| compound | case | functional | remark | result |
|---|---|---|---|---|
| amorphous HfO2 with 6.7 OH/nm² | butanal adsorbed, 1.19 nm² cell, gas at 10 Pa | transition-state theory on rev-vdW-DF2//r²SCAN+rVV10 | not checked against measurements; one patch of a glass that a learned potential made | log10 θ_mol,eq (fractional, non-reactive) at 250 °C -4.7 |
| amorphous Al2O3 with 7.2 OH/nm² | iodoethane adsorbed, 1.11 nm² cell, gas at 10 Pa | transition-state theory on optB88-vdW//r²SCAN+rVV10 | not checked against measurements; one patch of a glass that a learned potential made; the slab has a lower form | log10 θ_mol,eq (fractional, non-reactive) at 250 °C -5.9 |
| a-Si2N2O with NH2, OH and NH surface densities of 1.7, 3.4 and 3.4 nm⁻² | PH3 adsorbed, 1.18 nm² cell, gas at 10 Pa | transition-state theory on rev-vdW-DF2//r²SCAN+rVV10 | not checked against measurements; one patch of a glass that a learned potential made; the slab has a lower form | log10 θ_mol,eq (fractional, non-reactive) at 250 °C -8.0 |
| Ru (0001), bare | MoO2Cl2 adsorbed on a full inhibitor layer of acetic acid (bound by AcOH → C2H3O2* + ½ H2; 7.6 per nm²), less one molecule per cell,, 1.57 nm² cell, gas at 10 Pa | transition-state theory on optB88-vdW//r²SCAN+rVV10 | not checked against measurements; the adsorbed precursor is ionized, so this holds only at about one per cell; with estimated vibrations | log10 θ_mol,eq (fractional, non-reactive) at 400 °C -7.6 |
| Cu (111), bare | tetrakis(dimethylamido)hafnium adsorbed on a full inhibitor layer of CF3COOH (bound by CF3COOH → C2O2F3* + ½ H2; 6.1 per nm²), 1.48 nm² cell, gas at 10 Pa | transition-state theory on optB88-vdW//r²SCAN+rVV10 | not checked against measurements; the adsorbed precursor is ionized, so this holds only at about one per cell; with estimated vibrations | log10 θ_mol,eq (fractional, non-reactive) at 250 °C -3.3 |
| amorphous SiO2 with 4.1 OH/nm² | butylsilane adsorbed, 1.45 nm² cell, gas at 10 Pa | transition-state theory on HSE06-D3(BJ)//r²SCAN+rVV10 | not checked against measurements; one patch of a glass that a learned potential made; the slab has a lower form | log10 θ_mol,eq (fractional, non-reactive) at 250 °C -6.0 |
| pristine NiSi(010) in the Pnma setting, where b is the smallest lattice parameter | aniline adsorbed, 1.13 nm² cell, gas at 10 Pa | transition-state theory on rev-vdW-DF2//r²SCAN+rVV10 | not checked against measurements; the slab has a lower form | log10 θ_mol,eq (fractional, non-reactive) at 250 °C 0.0 |
| bare W(110) | Mo(CO)6 adsorbed on a full inhibitor layer of hexafluoroacetylacetone (enol) (bound by Hhfac → C5HO2F6* + ½ H2; 2.0 per nm²), less one molecule per cell,, 1.48 nm² cell, gas at 10 Pa | transition-state theory on rev-vdW-DF2//r²SCAN+rVV10 | not checked against measurements; with estimated vibrations | log10 θ_mol,eq (fractional, non-reactive) at 250 °C 0.0 |